Relaxed structures from a DFT study of interstitial He at the Si core of the basal 90° Shockley partial in SiC (P63mc)

They can include metastable forms and reference structures, such as a clean host or a free molecule. Learned potentials proposed many of the starting structures, and made any amorphous part.

The defect in the dipole's cell (C448HeSi448), relaxed in r2SCAN:
897
Lattice="19.5527 -20.1928 -1.5565 17.7566 20.1928 1.5522 0 0 12.3107" pbc="T T T"
Si 8.975 -2.386 -0.185
C 8.89 -5.504 -0.063
C 17.581 -17.964 -0.014
Si 19.372 -17.342 -0.009
C 19.456 -15.449 -0.01
Si 15.939 -14.795 -0.011
Si 21.244 -14.824 -0.011
C 15.97 -12.904 -0.011
C 21.283 -12.921 -0.013
Si 14.205 -12.275 -0.012
Si 19.512 -12.288 -0.012
Si 24.853 -12.31 -0.02
C 14.204 -10.402 -0.013
C 19.52 -10.396 -0.012
C 24.864 -10.399 -0.015
Si 12.428 -9.79 -0.014
Si 17.741 -9.765 -0.011
Si 23.081 -9.758 -0.013
Si 28.433 -9.759 -0.016
C 12.411 -7.917 -0.019
C 17.718 -7.873 -0.011
C 23.07 -7.848 -0.01
C 28.441 -7.829 -0.01
Si 8.883 -7.354 -0.035
Si 14.17 -7.283 -0.012
Si 19.487 -7.241 -0.01
Si 24.851 -7.206 -0.009
Si 30.236 -7.204 -0.017
C 14.128 -5.406 -0.009
C 19.432 -5.351 -0.008
C 24.806 -5.296 -0.004
C 30.264 -5.287 -0.022
Si 10.644 -4.887 -0.019
Si 5.41 -4.812 -0.021
Si 15.872 -4.748 -0.007
Si 21.196 -4.706 -0.009
Si 32.085 -4.69 -0.012
Si 26.575 -4.636 0.03
He 28.423 -3.715 -0.002
C 10.653 -3.056 -0.009
C 5.492 -2.926 -0.019
C 15.772 -2.857 0
C 21.082 -2.811 -0.011
C 32.174 -2.783 -0.015
Si 13.987 -2.254 0.003
Si 3.792 -2.238 0.01
Si 19.262 -2.198 -0.006
Si 24.631 -2.111 0.012
Si 30.391 -2.103 -0.03
C 13.784 -0.366 0.027
C 19.053 -0.312 -0.003
C 36.014 -0.303 -0.006
C 26.53 -2.676 0.091
C 4.057 -0.345 0.071
Si 5.934 0.244 0.122
Si 11.99 0.229 0.07
Si 27.167 0.538 0.372
Si 9.406 0.204 1.201
C 8.073 -3.028 1.362
Si 25.075 0.534 1.403
C 8.968 2.096 1.412
C 20.233 -17.98 1.533
C 22.12 -15.466 1.529
C 16.807 -15.431 1.527
Si 23.92 -14.851 1.521
Si 18.585 -14.808 1.527
C 13.326 -12.882 1.528
C 18.623 -12.912 1.527
C 23.953 -12.939 1.521
Si 16.856 -12.281 1.527
Si 22.178 -12.296 1.525
C 11.549 -10.411 1.526
C 16.859 -10.398 1.527
C 22.189 -10.395 1.527
C 27.54 -10.408 1.522
Si 9.772 -9.808 1.524
Si 15.083 -9.776 1.527
Si 20.407 -9.762 1.528
Si 25.759 -9.755 1.525
C 9.764 -7.943 1.511
C 15.061 -7.893 1.525
C 20.388 -7.862 1.529
C 25.759 -7.833 1.529
Si 11.529 -7.325 1.526
Si 16.822 -7.256 1.529
Si 22.163 -7.227 1.53
Si 27.547 -7.187 1.536
C 6.258 -5.456 1.515
C 11.508 -5.464 1.529
C 16.77 -5.371 1.531
C 22.111 -5.332 1.532
Si 8.03 -4.877 1.457
Si 13.241 -4.787 1.529
Si 18.524 -4.726 1.531
Si 23.882 -4.676 1.536
C 2.892 -2.871 1.541
C 13.167 -2.896 1.541
C 18.41 -2.833 1.534
C 23.768 -2.781 1.537
Si 6.374 -2.358 1.526
Si 11.396 -2.311 1.526
Si 16.608 -2.216 1.541
Si 21.933 -2.175 1.533
Si 33.124 -2.173 1.529
C 21.689 -0.292 1.53
C 33.364 -0.279 1.502
Si 19.891 0.328 1.54
Si 35.165 0.337 1.525
Si 29.93 0.395 1.527
C 14.381 2.178 1.549
C 19.723 2.221 1.542
Si 5.183 2.797 1.544
Si 10.752 2.758 1.515
Si 16.153 2.822 1.545
Si 21.467 2.865 1.54
Si 31.859 2.895 1.544
C 5.249 4.698 1.535
C 10.688 4.66 1.53
C 16.067 4.712 1.542
C 21.395 4.75 1.545
C 31.921 4.78 1.543
Si 7.057 5.308 1.508
Si 12.469 5.316 1.539
Si 17.837 5.355 1.542
Si 28.426 5.458 1.548
C 7.077 7.23 1.526
C 12.444 7.227 1.54
C 17.798 7.251 1.543
C 23.118 7.283 1.547
C 28.425 7.322 1.543
Si 10.655 7.855 1.537
Si 16.013 7.87 1.543
Si 21.341 7.887 1.544
Si 26.65 7.915 1.548
C 10.658 9.773 1.541
C 16.008 9.765 1.543
C 21.329 9.765 1.542
C 26.643 9.776 1.538
Si 14.23 10.402 1.543
Si 19.559 10.396 1.543
Si 24.867 10.383 1.54
C 14.253 12.309 1.546
C 19.573 12.287 1.544
C 24.866 12.25 1.535
Si 16.042 12.93 1.546
Si 21.348 12.899 1.542
C 16.099 14.824 1.549
C 21.391 14.78 1.543
Si 17.895 15.45 1.549
C 27.551 -5.271 1.552
Si 29.405 -4.667 1.566
C 29.473 -2.748 1.563
Si 27.656 -2.08 1.627
C 11.155 -0.421 1.592
C 1.347 -0.317 1.551
C 16.39 -0.331 1.558
Si 3.154 0.303 1.567
Si 14.569 0.285 1.582
C 3.355 2.195 1.551
C 30.084 2.289 1.559
C 24.91 2.386 1.552
Si 26.662 2.992 1.603
C 26.664 4.847 1.574
Si 23.146 5.404 1.551
C 18.009 17.346 1.555
Si 16.261 17.995 1.552
C 28.157 -0.233 1.74
C 6.746 -0.522 1.758
C 8.278 -0.527 2.471
Si 8.809 -2.358 2.905
Si 8.883 -7.34 3.045
C 8.879 -5.48 3.02
Si 10.618 -4.832 3.049
Si 24.677 -2.12 3.046
C 24.407 -0.237 3.001
C 30.825 -0.243 3.019
Si 22.551 0.36 3.049
Si 7.942 2.72 2.971
C 7.955 4.642 3.026
C 17.577 -17.963 3.066
Si 19.368 -17.341 3.069
C 19.453 -15.448 3.067
Si 15.95 -14.781 3.067
Si 21.242 -14.822 3.066
C 15.977 -12.897 3.067
C 21.282 -12.92 3.064
Si 14.208 -12.277 3.068
Si 19.511 -12.288 3.066
Si 24.855 -12.311 3.058
C 14.206 -10.404 3.067
C 19.519 -10.396 3.067
C 24.866 -10.399 3.063
Si 12.431 -9.795 3.064
Si 17.74 -9.767 3.067
Si 23.083 -9.756 3.065
Si 28.433 -9.76 3.064
C 12.417 -7.927 3.059
C 17.717 -7.874 3.068
C 23.074 -7.845 3.068
C 28.443 -7.832 3.074
Si 14.172 -7.284 3.063
Si 19.486 -7.242 3.068
Si 24.856 -7.199 3.068
Si 30.238 -7.213 3.079
C 14.131 -5.407 3.064
C 19.431 -5.352 3.071
C 24.827 -5.289 3.07
C 30.275 -5.298 3.099
Si 5.411 -4.818 3.065
Si 15.872 -4.746 3.07
Si 21.194 -4.708 3.071
Si 32.097 -4.696 3.078
Si 26.619 -4.622 3.077
C 5.498 -2.94 3.072
C 10.575 -2.937 3.056
C 15.768 -2.853 3.077
C 21.075 -2.816 3.071
C 32.191 -2.801 3.082
C 26.566 -2.687 3.086
Si 3.788 -2.248 3.08
Si 13.978 -2.248 3.085
Si 19.26 -2.199 3.074
Si 30.423 -2.103 3.08
C 13.698 -0.366 3.139
C 3.975 -0.349 3.11
C 19.043 -0.315 3.073
C 36.005 -0.301 3.076
Si 5.767 0.241 3.146
Si 0.507 0.322 3.093
Si 17.245 0.311 3.085
Si 32.568 0.364 3.054
C 6.069 2.131 3.067
C 11.662 2.12 3.086
C 17.069 2.204 3.082
C 22.353 2.247 3.081
C 32.713 2.257 3.077
C 27.527 2.379 3.15
Si 2.489 2.831 3.092
Si 13.453 2.783 3.089
Si 18.824 2.843 3.079
Si 24.07 2.929 3.101
Si 34.487 2.872 3.077
Si 29.277 3 3.094
C 13.377 4.681 3.08
C 18.74 4.73 3.08
C 24.03 4.801 3.101
C 29.3 4.852 3.083
Si 9.759 5.28 3.064
Si 15.157 5.335 3.082
Si 20.5 5.374 3.082
Si 25.782 5.445 3.107
Si 31.07 5.437 3.082
C 9.758 7.209 3.074
C 15.122 7.239 3.082
C 20.463 7.262 3.082
C 25.769 7.311 3.091
Si 7.978 7.864 3.069
Si 13.333 7.86 3.081
Si 18.683 7.878 3.081
Si 23.993 7.903 3.086
Si 29.31 7.919 3.082
C 13.333 9.767 3.083
C 18.673 9.765 3.082
C 23.983 9.77 3.08
Si 11.554 10.419 3.081
Si 16.899 10.399 3.082
Si 22.211 10.39 3.081
C 11.57 12.343 3.085
C 16.92 12.297 3.084
C 22.218 12.27 3.08
Si 18.701 12.918 3.084
Si 23.991 12.868 3.073
Si 13.368 12.951 3.084
C 18.756 14.808 3.086
C 13.416 14.852 3.086
Si 20.541 15.427 3.084
Si 15.226 15.468 3.088
C 15.334 17.366 3.089
Si 18.915 17.98 3.095
Si 11.82 0.22 3.187
Si 27.877 0.568 3.447
Si 8.34 0.214 4.293
C 8.059 -3.007 4.496
Si 29.973 0.543 4.475
C 8.796 2.082 4.502
C 20.233 -17.978 4.607
Si 22.039 -17.359 4.61
C 22.12 -15.464 4.603
C 16.805 -15.434 4.606
Si 18.584 -14.809 4.607
Si 23.92 -14.849 4.596
C 13.322 -12.889 4.607
C 18.623 -12.913 4.606
C 23.953 -12.938 4.597
Si 16.856 -12.281 4.607
Si 22.178 -12.295 4.602
C 11.549 -10.41 4.603
C 16.859 -10.397 4.606
C 22.19 -10.394 4.604
C 27.539 -10.41 4.599
Si 9.773 -9.809 4.598
Si 15.083 -9.774 4.605
Si 20.408 -9.761 4.605
Si 25.76 -9.753 4.602
C 9.765 -7.945 4.584
C 15.061 -7.891 4.604
C 20.391 -7.86 4.607
C 25.761 -7.829 4.607
Si 11.528 -7.323 4.589
Si 16.822 -7.256 4.606
Si 22.168 -7.223 4.607
Si 27.545 -7.178 4.613
C 6.258 -5.463 4.597
C 11.507 -5.458 4.582
C 16.769 -5.371 4.609
C 22.122 -5.325 4.608
C 27.536 -5.243 4.626
Si 8.021 -4.868 4.556
Si 13.247 -4.798 4.603
Si 18.523 -4.726 4.61
Si 23.9 -4.668 4.607
Si 29.341 -4.604 4.614
C 2.894 -2.865 4.621
C 13.181 -2.918 4.613
C 18.408 -2.834 4.613
C 23.805 -2.766 4.6
C 29.341 -2.63 4.609
Si 11.415 -2.364 4.626
Si 6.378 -2.299 4.609
Si 16.609 -2.217 4.617
Si 21.946 -2.173 4.603
Si 33.135 -2.174 4.611
C 1.363 -0.317 4.641
C 16.403 -0.331 4.623
C 21.691 -0.293 4.58
C 33.366 -0.281 4.608
Si 14.594 0.287 4.64
Si 19.889 0.328 4.601
Si 35.163 0.338 4.618
Si 25.118 0.387 4.6
C 3.369 2.189 4.634
C 14.397 2.18 4.623
C 19.719 2.22 4.616
C 24.957 2.285 4.633
C 30.142 2.393 4.623
Si 10.683 2.685 4.598
Si 5.203 2.783 4.627
Si 16.16 2.825 4.62
Si 21.461 2.865 4.617
Si 31.893 2.938 4.618
C 10.655 4.62 4.61
C 5.256 4.688 4.615
C 16.072 4.714 4.619
C 21.392 4.751 4.621
C 26.662 4.834 4.65
C 31.941 4.81 4.619
Si 7.064 5.295 4.587
Si 12.452 5.296 4.616
Si 17.84 5.356 4.62
Si 23.14 5.416 4.627
Si 28.425 5.448 4.631
C 7.08 7.223 4.604
C 12.436 7.216 4.617
C 17.8 7.251 4.62
C 23.114 7.29 4.624
C 28.425 7.316 4.623
Si 10.653 7.854 4.614
Si 16.014 7.87 4.62
Si 21.339 7.89 4.622
Si 26.651 7.914 4.626
C 10.658 9.772 4.618
C 16.008 9.765 4.621
C 21.328 9.767 4.62
C 26.643 9.774 4.616
Si 14.231 10.404 4.62
Si 19.558 10.396 4.621
Si 24.868 10.384 4.617
C 14.253 12.311 4.623
C 19.572 12.286 4.622
C 24.867 12.255 4.612
Si 16.043 12.93 4.623
Si 21.347 12.898 4.62
C 16.099 14.825 4.625
C 21.39 14.779 4.621
Si 17.895 15.451 4.626
C 18.008 17.349 4.633
Si 16.258 17.995 4.63
Si 27.379 -2.063 4.677
C 6.595 -0.402 4.687
Si 3.182 0.298 4.667
Si 26.668 2.974 4.676
C 11.024 -0.534 4.836
C 26.894 -0.231 4.8
C 9.483 -0.555 5.513
Si 8.974 -2.386 5.97
C 17.581 -17.964 6.142
Si 19.372 -17.342 6.146
C 19.456 -15.449 6.145
Si 15.939 -14.794 6.144
Si 21.244 -14.823 6.144
C 15.97 -12.904 6.144
C 21.283 -12.921 6.142
Si 14.205 -12.275 6.144
Si 19.512 -12.288 6.143
Si 24.853 -12.309 6.135
C 14.204 -10.401 6.143
C 19.52 -10.396 6.144
C 24.865 -10.398 6.141
Si 12.428 -9.79 6.141
Si 17.741 -9.765 6.144
Si 23.083 -9.755 6.143
Si 28.433 -9.761 6.139
C 12.411 -7.917 6.136
C 17.719 -7.873 6.145
C 23.075 -7.844 6.145
C 28.443 -7.832 6.146
Si 8.883 -7.354 6.12
Si 14.17 -7.283 6.143
Si 19.487 -7.241 6.146
Si 24.857 -7.198 6.146
Si 30.237 -7.208 6.138
C 8.89 -5.504 6.092
C 14.128 -5.406 6.146
C 19.433 -5.351 6.147
C 30.265 -5.29 6.134
Si 10.644 -4.887 6.136
Si 5.41 -4.812 6.134
Si 15.872 -4.748 6.148
Si 21.198 -4.706 6.146
Si 32.086 -4.689 6.144
C 10.653 -3.056 6.146
C 5.493 -2.926 6.136
C 21.082 -2.811 6.144
C 32.168 -2.783 6.139
Si 19.262 -2.198 6.149
Si 30.378 -2.107 6.128
C 24.232 -0.261 6.104
C 36.016 -0.303 6.15
C 30.646 -0.215 6.08
Si 22.488 0.351 6.129
Si 32.5 0.372 6.125
C 11.688 2.121 6.141
Si 7.953 2.723 6.09
C 7.958 4.645 6.125
Si 9.759 5.283 6.144
Si 7.978 7.863 6.146
C 24.828 -5.285 6.152
Si 26.618 -4.617 6.186
C 15.772 -2.857 6.156
C 26.563 -2.683 6.248
Si 13.987 -2.254 6.158
Si 3.793 -2.238 6.166
Si 24.639 -2.115 6.167
C 13.783 -0.366 6.182
C 4.057 -0.345 6.226
C 19.053 -0.312 6.152
Si 11.99 0.229 6.226
Si 0.503 0.323 6.167
Si 17.239 0.311 6.165
C 6.1 2.141 6.183
C 17.067 2.204 6.162
C 22.344 2.246 6.152
C 32.7 2.257 6.156
C 27.514 2.355 6.228
Si 13.465 2.795 6.153
Si 18.824 2.841 6.159
Si 24.064 2.934 6.155
Si 29.268 2.949 6.176
Si 34.483 2.868 6.158
C 13.382 4.688 6.155
C 18.74 4.729 6.159
C 24.027 4.803 6.159
C 29.293 4.821 6.169
Si 15.16 5.338 6.156
Si 20.5 5.372 6.16
Si 25.782 5.443 6.181
Si 31.063 5.426 6.16
C 9.759 7.21 6.151
C 15.124 7.24 6.158
C 20.463 7.262 6.161
C 25.769 7.31 6.167
Si 13.335 7.859 6.155
Si 18.683 7.878 6.16
Si 23.993 7.903 6.163
Si 29.31 7.92 6.16
C 13.335 9.764 6.158
C 18.673 9.765 6.16
C 23.983 9.77 6.157
Si 11.557 10.412 6.159
Si 16.899 10.399 6.16
Si 22.211 10.39 6.158
C 11.578 12.328 6.164
C 16.921 12.297 6.162
C 22.218 12.269 6.158
Si 13.373 12.947 6.164
Si 18.702 12.918 6.161
Si 23.992 12.865 6.153
C 13.424 14.847 6.169
C 18.757 14.809 6.164
Si 20.542 15.43 6.163
Si 15.231 15.466 6.167
C 15.341 17.364 6.17
Si 18.917 17.98 6.175
Si 5.934 0.244 6.277
Si 27.17 0.538 6.528
Si 9.406 0.205 7.356
C 8.073 -3.028 7.518
Si 8.03 -4.877 7.612
Si 25.077 0.534 7.56
C 8.968 2.096 7.568
C 20.233 -17.98 7.688
C 22.12 -15.466 7.684
C 16.807 -15.431 7.682
Si 23.92 -14.851 7.677
Si 18.585 -14.808 7.682
C 13.326 -12.882 7.683
C 18.623 -12.912 7.682
C 23.953 -12.939 7.676
Si 16.856 -12.281 7.682
Si 22.178 -12.295 7.68
C 11.549 -10.411 7.682
C 16.859 -10.398 7.682
C 22.19 -10.394 7.682
C 27.54 -10.409 7.677
Si 9.772 -9.808 7.679
Si 15.083 -9.776 7.682
Si 20.407 -9.762 7.683
Si 25.76 -9.754 7.68
C 9.764 -7.943 7.666
C 15.061 -7.893 7.681
C 20.389 -7.862 7.684
C 25.762 -7.831 7.684
Si 11.529 -7.325 7.681
Si 16.822 -7.256 7.684
Si 22.165 -7.225 7.684
Si 27.55 -7.188 7.689
C 6.258 -5.456 7.671
C 11.508 -5.464 7.684
C 16.77 -5.371 7.686
C 22.115 -5.331 7.686
C 27.558 -5.267 7.699
Si 13.24 -4.787 7.684
Si 18.523 -4.726 7.686
Si 23.888 -4.676 7.687
Si 29.387 -4.656 7.681
C 2.892 -2.871 7.697
C 13.167 -2.896 7.696
C 18.409 -2.833 7.689
C 23.77 -2.781 7.689
C 29.458 -2.759 7.686
Si 6.374 -2.358 7.681
Si 11.396 -2.311 7.681
Si 16.608 -2.216 7.696
Si 21.934 -2.175 7.687
Si 33.124 -2.173 7.682
C 11.155 -0.421 7.747
C 1.348 -0.316 7.706
C 16.39 -0.331 7.713
C 21.69 -0.293 7.685
C 33.366 -0.28 7.656
Si 3.155 0.303 7.723
Si 14.569 0.285 7.738
Si 19.891 0.328 7.695
Si 35.166 0.337 7.679
Si 29.929 0.398 7.679
C 3.355 2.194 7.706
C 14.381 2.178 7.705
C 19.723 2.221 7.697
C 30.083 2.291 7.713
C 24.91 2.387 7.707
Si 5.183 2.797 7.699
Si 10.752 2.757 7.67
Si 16.153 2.822 7.7
Si 21.467 2.865 7.695
Si 31.859 2.895 7.699
C 5.249 4.698 7.69
C 10.688 4.66 7.686
C 16.067 4.712 7.697
C 21.395 4.749 7.7
C 26.664 4.847 7.729
C 31.921 4.781 7.698
Si 7.057 5.308 7.663
Si 12.469 5.316 7.694
Si 17.838 5.355 7.698
Si 23.146 5.404 7.706
Si 28.425 5.459 7.704
C 7.077 7.23 7.681
C 12.444 7.226 7.695
C 17.798 7.25 7.698
C 23.118 7.283 7.702
C 28.425 7.323 7.698
Si 10.655 7.853 7.692
Si 16.013 7.869 7.698
Si 21.342 7.887 7.699
Si 26.65 7.916 7.704
C 10.658 9.771 7.696
C 16.008 9.764 7.699
C 21.329 9.765 7.698
C 26.643 9.776 7.694
Si 14.231 10.401 7.699
Si 19.559 10.396 7.698
Si 24.867 10.383 7.695
C 14.255 12.307 7.701
C 19.573 12.287 7.7
C 24.866 12.25 7.69
Si 16.044 12.929 7.702
Si 21.348 12.898 7.697
C 16.101 14.823 7.704
C 21.391 14.78 7.698
Si 17.896 15.45 7.705
C 18.01 17.346 7.711
Si 16.262 17.995 7.708
Si 27.663 -2.093 7.762
Si 26.662 2.992 7.758
C 6.746 -0.522 7.913
C 28.158 -0.239 7.893
C 8.278 -0.527 8.627
Si 8.809 -2.358 9.061
Si 7.942 2.72 9.127
C 17.577 -17.964 9.221
Si 19.368 -17.341 9.225
C 19.453 -15.448 9.222
Si 15.95 -14.781 9.222
Si 21.242 -14.822 9.221
C 15.977 -12.897 9.222
C 21.282 -12.92 9.219
Si 14.208 -12.277 9.223
Si 19.511 -12.288 9.221
Si 24.855 -12.312 9.213
C 14.206 -10.404 9.222
C 19.519 -10.396 9.222
C 24.866 -10.399 9.218
Si 12.431 -9.795 9.22
Si 17.74 -9.767 9.222
Si 23.083 -9.757 9.22
Si 28.433 -9.761 9.219
C 12.417 -7.927 9.215
C 17.717 -7.874 9.223
C 23.074 -7.846 9.223
C 28.443 -7.833 9.227
Si 8.883 -7.34 9.201
Si 14.172 -7.284 9.218
Si 19.486 -7.242 9.223
Si 24.856 -7.2 9.223
Si 30.239 -7.215 9.225
C 8.879 -5.48 9.175
C 14.131 -5.407 9.219
C 19.43 -5.352 9.225
C 24.827 -5.289 9.223
C 30.276 -5.301 9.221
Si 5.411 -4.818 9.22
Si 10.618 -4.832 9.204
Si 15.872 -4.746 9.225
Si 21.194 -4.708 9.224
Si 32.097 -4.697 9.225
Si 26.618 -4.623 9.228
C 5.498 -2.94 9.228
C 10.575 -2.937 9.211
C 15.768 -2.853 9.233
C 21.075 -2.816 9.225
C 32.19 -2.802 9.231
C 26.564 -2.688 9.227
Si 3.788 -2.248 9.236
Si 13.978 -2.248 9.24
Si 19.26 -2.199 9.229
Si 24.676 -2.12 9.198
Si 30.423 -2.103 9.218
C 19.043 -0.315 9.227
C 36.005 -0.301 9.231
C 24.406 -0.237 9.156
C 30.826 -0.242 9.166
Si 0.507 0.322 9.249
Si 17.245 0.311 9.24
Si 22.55 0.36 9.204
Si 32.568 0.364 9.206
C 6.069 2.131 9.222
C 11.662 2.12 9.241
C 17.069 2.204 9.237
C 22.352 2.247 9.236
C 32.713 2.257 9.232
Si 2.489 2.831 9.248
Si 13.453 2.783 9.244
Si 18.824 2.843 9.234
Si 34.487 2.872 9.232
Si 29.277 3 9.249
C 7.954 4.642 9.181
C 13.377 4.681 9.235
C 18.74 4.73 9.236
C 29.3 4.852 9.238
Si 9.759 5.279 9.22
Si 15.157 5.335 9.237
Si 20.5 5.374 9.237
Si 31.07 5.437 9.237
C 9.758 7.208 9.23
C 15.123 7.238 9.237
C 20.463 7.262 9.238
C 25.769 7.311 9.246
Si 7.978 7.863 9.224
Si 13.334 7.86 9.236
Si 18.683 7.878 9.237
Si 23.993 7.903 9.241
Si 29.31 7.919 9.238
C 13.334 9.766 9.238
C 18.673 9.765 9.237
C 23.983 9.77 9.235
Si 11.555 10.416 9.235
Si 16.9 10.399 9.238
Si 22.211 10.39 9.236
C 11.572 12.339 9.237
C 16.921 12.297 9.24
C 22.218 12.27 9.235
Si 13.37 12.95 9.238
Si 18.702 12.918 9.239
Si 23.991 12.868 9.229
C 18.757 14.808 9.242
C 13.419 14.85 9.238
Si 20.542 15.427 9.24
Si 15.228 15.467 9.241
C 15.334 17.366 9.243
C 13.698 -0.366 9.295
C 3.975 -0.349 9.265
Si 5.767 0.241 9.301
Si 11.82 0.22 9.342
C 27.527 2.378 9.304
Si 24.069 2.93 9.256
C 24.029 4.801 9.256
Si 25.782 5.445 9.263
Si 18.915 17.98 9.25
Si 27.877 0.566 9.598
Si 8.34 0.214 10.448
Si 29.973 0.539 10.627
C 9.765 -7.945 10.739
Si 11.528 -7.323 10.745
C 11.507 -5.458 10.737
Si 8.021 -4.868 10.711
Si 29.361 -4.623 10.724
C 8.059 -3.007 10.651
C 29.362 -2.622 10.732
C 21.689 -0.293 10.735
C 8.796 2.082 10.658
Si 7.064 5.295 10.743
C 20.232 -17.978 10.762
Si 22.039 -17.359 10.766
C 22.12 -15.464 10.758
C 16.805 -15.434 10.761
Si 18.584 -14.809 10.762
Si 23.92 -14.849 10.752
C 13.322 -12.889 10.762
C 18.623 -12.913 10.761
C 23.953 -12.938 10.752
Si 16.856 -12.281 10.762
Si 22.178 -12.296 10.757
C 11.549 -10.411 10.759
C 16.859 -10.397 10.762
C 22.189 -10.395 10.759
C 27.539 -10.409 10.754
Si 9.773 -9.809 10.754
Si 15.083 -9.774 10.76
Si 20.407 -9.761 10.76
Si 25.759 -9.755 10.758
C 15.061 -7.891 10.759
C 20.39 -7.861 10.761
C 25.758 -7.832 10.762
Si 16.822 -7.256 10.761
Si 22.166 -7.224 10.761
Si 27.542 -7.179 10.765
C 6.258 -5.463 10.752
C 16.769 -5.371 10.764
C 22.118 -5.326 10.762
C 27.529 -5.249 10.771
Si 13.247 -4.798 10.758
Si 18.523 -4.726 10.764
Si 23.893 -4.669 10.758
C 2.894 -2.865 10.776
C 13.181 -2.918 10.768
C 18.408 -2.834 10.768
C 23.802 -2.766 10.753
Si 11.415 -2.364 10.781
Si 6.378 -2.299 10.764
Si 16.609 -2.217 10.772
Si 21.944 -2.173 10.757
Si 33.134 -2.174 10.763
Si 27.36 -2.053 10.819
C 6.595 -0.402 10.843
C 1.362 -0.317 10.796
C 16.403 -0.331 10.779
C 33.364 -0.281 10.762
Si 3.182 0.298 10.822
Si 14.594 0.287 10.795
Si 19.889 0.328 10.757
Si 35.163 0.338 10.772
Si 25.113 0.39 10.755
C 3.369 2.189 10.79
C 14.397 2.18 10.778
C 19.718 2.22 10.772
C 24.956 2.287 10.788
C 30.142 2.391 10.777
Si 10.683 2.685 10.754
Si 5.203 2.782 10.783
Si 16.16 2.825 10.776
Si 21.46 2.866 10.772
Si 31.893 2.937 10.773
Si 26.668 2.973 10.831
C 10.655 4.62 10.765
C 5.256 4.688 10.77
C 16.072 4.714 10.775
C 21.392 4.751 10.776
C 26.662 4.833 10.805
C 31.941 4.809 10.774
Si 12.452 5.296 10.771
Si 17.84 5.356 10.775
Si 23.14 5.416 10.783
Si 28.426 5.447 10.787
C 7.08 7.223 10.759
C 12.436 7.215 10.773
C 17.8 7.251 10.776
C 23.114 7.29 10.78
C 28.425 7.316 10.779
Si 10.653 7.854 10.769
Si 16.014 7.87 10.775
Si 21.339 7.89 10.777
Si 26.651 7.914 10.782
C 10.658 9.772 10.773
C 16.008 9.765 10.776
C 21.328 9.767 10.775
C 26.643 9.774 10.771
Si 14.231 10.404 10.776
Si 19.558 10.396 10.776
Si 24.868 10.384 10.772
C 14.253 12.311 10.778
C 19.572 12.286 10.778
C 24.867 12.255 10.767
Si 16.043 12.93 10.778
Si 21.347 12.898 10.775
C 16.099 14.825 10.78
C 21.39 14.779 10.777
Si 17.895 15.451 10.781
C 18.008 17.349 10.787
Si 16.258 17.995 10.785
C 11.024 -0.534 10.991
C 26.889 -0.226 10.952
C 9.483 -0.555 11.668
C 30.647 -0.213 12.236
Si 7.953 2.723 12.245
C 24.227 -0.258 12.258
Si 0.502 0.323 12.323
Si 17.239 0.311 12.321
Si 22.485 0.352 12.284
Si 32.501 0.373 12.28
C 6.1 2.141 12.339
C 11.688 2.121 12.297
C 17.067 2.204 12.317
C 22.343 2.247 12.307
C 32.7 2.258 12.311
Si 13.465 2.795 12.308
Si 18.824 2.841 12.314
Si 24.064 2.934 12.31
Si 29.268 2.946 12.331
Si 34.483 2.868 12.314
C 7.958 4.646 12.28
C 13.382 4.688 12.311
C 18.74 4.729 12.315
C 24.027 4.803 12.315
C 29.293 4.819 12.324
Si 9.759 5.283 12.299
Si 15.16 5.338 12.312
Si 20.5 5.373 12.316
Si 25.782 5.442 12.336
Si 31.063 5.425 12.315
C 9.759 7.211 12.307
C 15.124 7.24 12.313
C 20.463 7.262 12.316
C 25.769 7.31 12.323
Si 7.978 7.864 12.301
Si 13.335 7.859 12.311
Si 18.683 7.878 12.315
Si 23.993 7.903 12.318
Si 29.31 7.92 12.315
C 13.335 9.765 12.313
C 18.673 9.765 12.315
C 23.984 9.77 12.312
Si 11.556 10.414 12.313
Si 16.899 10.399 12.315
Si 22.211 10.39 12.314
C 11.576 12.331 12.317
C 16.92 12.298 12.317
C 22.218 12.269 12.313
Si 13.371 12.948 12.318
Si 18.701 12.919 12.317
Si 23.992 12.865 12.308
C 13.422 14.848 12.321
C 18.756 14.809 12.319
Si 20.542 15.43 12.318
Si 15.229 15.466 12.321
C 15.34 17.364 12.324
Si 18.916 17.98 12.33
C 27.514 2.354 12.383
